orthorhombic Cu2Bi2HfO4SeS (space group Cmcm, no. 63) by DFT (PBEsol) (remark: doubtful: the cell and its end members may not have kept one structure) => mixing energy relative to Cu2Bi2HfO4Se2 and Cu2Bi2HfO4S2 in the I4/mmm structure 3.315 meV atom⁻¹